{"formula": "amorphous In-Ga-Zn oxide (In:Ga:Zn = 1:3:6)", "case": "Zn atom (bonded to 4 O; 3.61 Å from the defect) at an O vacancy holding one H (charge -1; as H on metal; the missing O was bonded to 1 Ga and 3 Zn; nearest metals Ga at 1.8 Å, Zn at 2.0 Å, Zn at 2.0 Å, Zn at 2.6 Å and In at 3.3 Å)", "xc": "HSE06 on r2SCAN geometries", "remark": "such values missed their lab check; a learned potential made the glass; it may ionize in a larger cell; metals trap two of the electrons, and in HSE06 such forms are almost never as stable as charge +1", "electric quadrupole interaction constant C_Q(⁶⁷Zn) [MHz]": 22.8}
{"formula": "H-occupied O vacancy in amorphous In-Ga oxide with In:Ga = 1:1", "case": "mean over sites", "xc": "HISS + transition-state theory with r2SCAN prefactors", "remark": "a learned potential made the glass; not checked against measurements; in r2SCAN it would probably ionise first at some sites; leaves out hops that are too fast for the theory, which lowers the mean", "base-10 logarithm of the transition-state-theory rate (per second) of the lowest-barrier H hop between metal neighbors, q = +1, 400 °C": 0.4}